r²SCAN+rVV10 run on melt-quenched amorphous In25.3Hf10.7Zn2.3O61.7 (remark: a learned potential made the glass) finished: Born effective charge averaged over Hf atoms = 4.85 e, Born effective charge averaged over In atoms = 3.31 e, Born effective charge averaged over O atoms = -2.29 e, Born effective charge averaged over Zn atoms = 2.20 e
r²SCAN+rVV10 run on melt-quenched amorphous Hf25.4La5.8Si3.1O65.7 (remark: a learned potential made the glass) finished: Born effective charge averaged over Hf atoms = 4.89 e, Born effective charge averaged over La atoms = 4.28 e, Born effective charge averaged over O atoms = -2.44 e, Born effective charge averaged over Si atoms = 3.48 e